DFT results

1. B20 PtAl (P213): PET-MAD (a learned potential that was trained on r²SCAN), at its own relaxed structure and not DFT's cell volume per atom 15 A^3/atom